Calculated properties

Within HSE06, tungsten at the titanium position in δ′-dititanium nitride (I41/amd, tetragonal) (1 in 20) is found to have a density of states within about 0.4 eV of the Fermi energy of 0.341 states/eV per atom.